Q: What does DFT (PBEsol) give for bismuth grain-boundary diffusion along the CSL Σ5 (310)[001] symmetric tilt boundary in face-centred cubic copper (remark: the same calculation in r2SCAN missed its lab check; may depend on the cell's width)?
A: The diffusion barrier of the Bi interstitial or interstitialcy along [001] is 1.33 eV and the diffusion barrier of the Bi interstitial or interstitialcy along [1-30] is 1.55 eV.